First-principles data

Crystal, Symmetry, Method, Result
rhombohedral Ba4LuIr3O12, "R-3m, rhombohedral", DFT-r2SCAN, "electrons per atom (filled shells, Ir 5d) 6.6; band centre from the Fermi level (filled shells, Ir 5d) -4.22 eV; electrons per atom (filled shells, O 2p) 5.0; band centre from the Fermi level (filled shells, O 2p) -3.84 eV"
triclinic MgZnNiMnTi4O12, "P1, triclinic", r2SCAN+U, "electrons per atom (filled shells, Ti 3d) 1.9; band centre from the valence band top (filled shells, Ti 3d) -4.14 eV; electrons per atom (filled shells, O 2p) 5.1; band centre from the valence band top (filled shells, O 2p) -3.54 eV"
Au2Zn, Immm, DFT-r2SCAN, "electrons per atom (filled shells, Au 5d) 9.8; band centre from the Fermi level (filled shells, Au 5d) -4.78 eV; electrons per atom (filled shells, Zn 3d) 10; band centre from the Fermi level (filled shells, Zn 3d) -7.85 eV"
La2IrAgAl, P21/m, DFT-r2SCAN, "electrons per atom (filled shells, Ag 4d) 9.7; band centre from the Fermi level (filled shells, Ag 4d) -5.32 eV; electrons per atom (filled shells, Al 3p) 2.2; band centre from the Fermi level (filled shells, Al 3p) -2.67 eV"
tetragonal La2Pt4As3P, "P-4m2, tetragonal", DFT-r2SCAN, "electrons per atom (filled shells, As 4s) 1.6; band centre from the Fermi level (filled shells, As 4s) -11.97 eV; electrons per atom (filled shells, As 4p) 3.5; band centre from the Fermi level (filled shells, As 4p) -4.58 eV; electrons per atom (filled shells, P 3p) 3.5; band centre from the Fermi level (filled shells, P 3p) -4.59 eV"
trigonal Cs2GdYTe4, "P-3m1, trigonal", r2SCAN+rVV10, "electrons per atom (filled shells, Te 5s) 1.7; band centre from the valence band top (filled shells, Te 5s) -10.08 eV; electrons per atom (filled shells, Te 5p) 4.8; band centre from the valence band top (filled shells, Te 5p) -1.52 eV"
tetragonal AgSn2Se4, "I-4, tetragonal", r2SCAN+rVV10, "electrons per atom (filled shells, Ag 4d) 9.8; band centre from the Fermi level (filled shells, Ag 4d) -4.16 eV; electrons per atom (filled shells, Sn 5s) 1.5; band centre from the Fermi level (filled shells, Sn 5s) -7.95 eV; electrons per atom (filled shells, Sn 5p) 2.0; electrons per atom (filled shells, Se 4p) 4.5"
tetragonal Sr5Zn4Ga, "P4/mmm, tetragonal", DFT-r2SCAN, "electrons per atom (filled shells, Zn 3d) 10; band centre from the Fermi level (filled shells, Zn 3d) -7.20 eV; electrons per atom (filled shells, Ga 4s) 1.7; band centre from the Fermi level (filled shells, Ga 4s) -5.63 eV; electrons per atom (filled shells, Ga 4p) 2.8; band centre from the Fermi level (filled shells, Ga 4p) -1.05 eV"
Pb4SeS3, R-3m, r2SCAN+rVV10, "electrons per atom (filled shells, Pb 6s) 1.9; band centre from the valence band top (filled shells, Pb 6s) -7.49 eV; electrons per atom (filled shells, Pb 6p) 1.5; electrons per atom (filled shells, Se 4p) 4.6; band centre from the valence band top (filled shells, Se 4p) -2.51 eV; electrons per atom (filled shells, S 3p) 4.7"
BaZr4Te8, R-3m, r2SCAN+rVV10, "electrons per atom (filled shells, Te 5p) 4.5; band centre from the Fermi level (filled shells, Te 5p) -3.15 eV"
triclinic VTe4At, "P-1, triclinic", r2SCAN+rVV10, "electrons per atom (filled shells, V 3d) 3.9; band centre from the valence band top (filled shells, V 3d) -1.73 eV; electrons per atom (filled shells, Te 5s) 1.9; band centre from the valence band top (filled shells, Te 5s) -11.19 eV; electrons per atom (filled shells, Te 5p) 4.1; band centre from the valence band top (filled shells, Te 5p) -2.97 eV"
tetragonal Zr4Co4Si7, "I4/mmm, tetragonal", DFT-r2SCAN, "electrons per atom (filled shells, Zr 4d) 3.3; band centre from the Fermi level (filled shells, Zr 4d) -2.61 eV; electrons per atom (filled shells, Co 3d) 8.0; band centre from the Fermi level (filled shells, Co 3d) -2.20 eV; electrons per atom (filled shells, Si 3p) 2.9; band centre from the Fermi level (filled shells, Si 3p) -4.12 eV"